First-principles data

* TaMo7N8 (space group Cm), point defect V_Mo⁰ (site 3 of 5), relative to the pure elements, supercell of 32 atoms: HSE (remark: doubtful: it includes the strain energy of another functional's geometry) E_f 1.72 eV
* Mg3CdZn2Se6 (space group Cm), point defect V_Mg⁰ (site 1 of 3), relative to the pure elements, supercell of 36 atoms: GGA-PBEsol (remark: doubtful) E_f 4.86 eV
* InGa6P3As4 (space group P1), point defect V_As⁰ (site 1 of 4), relative to the pure elements, supercell of 28 atoms: DFT-LDA (remark: doubtful: it includes the strain energy of another functional's geometry) E_f 3.46 eV
* Zn3In2Ge3N8 (space group Pm), point defect V_N⁰ (site 6 of 8), relative to the pure elements, supercell of 32 atoms: vdW-DF2 (remark: doubtful: it includes the strain energy of another functional's geometry) E_f 0.76 eV
* Ti10PtSb5 (space group I422), point defect Ti_Sb⁰ (next to 2 Pt and 8 Ti), relative to the pure elements, supercell of 32 atoms: rev-vdW-DF2 (remark: doubtful: it includes the strain energy of another functional's geometry) E_f 0.48 eV
* W2TiSi2C5 (space group R3m), point defect W_Si⁰ (site 1 of 2), relative to the pure elements, supercell of 40 atoms: PET-MAD-S 1.6 (machine-learned potential) E_f 1.66 eV
* Pd4Au3Al (space group I4/mmm), point defect V_Au⁰ (next to 4 Al and 8 Pd), relative to the pure elements, supercell of 32 atoms: r²SCAN E_f 0.97 eV
* Y3Rh3In2 (space group P6_3/mcm), point defect In_Rh⁰, relative to the pure elements, supercell of 32 atoms: OFR2 (remark: doubtful: it includes the strain energy of another functional's geometry) E_f 1.07 eV
* Ga8TeSe5S2 (space group P3m1), point defect S_Ga⁰ (site 7 of 8), relative to the pure elements, supercell of 48 atoms: r2SCAN+D3(BJ) E_f 2.62 eV
* Y2Ga3Al3 (space group Pmmm), point defect V_Y⁰, relative to the pure elements, supercell of 32 atoms: PET-OMAD-S (machine-learned potential) E_f 2.77 eV
* Ga4AlAsSb4 (space group Imm2), neutral Ga vacancy (site 1 of 4), 30-atom cell, from the pure elements: HSE (remark: doubtful: it includes the strain energy of another functional's geometry) E_f 3.39 eV
* LaScNi10 (space group Pmmm), point defect V_Ni⁰ (site 1 of 5), relative to the pure elements, supercell of 24 atoms: HSE (remark: doubtful: it includes the strain energy of another functional's geometry) E_f 1.13 eV